First-principles data

crystal & system & theory & remark & quadrupole coupling C_Q of ¹⁷O [MHz] \\
\hline
a-In–Ga–Zn–O with cation ratio In:Ga:Zn = 4:1:1 & O atom (bonded to 2 In and 1 Ga at 1.89 to 2.14 Å), pristine, quenched model 5 & LAK on r²SCAN geometries & such values missed their lab check; a learned potential made the glass & 4.41 \\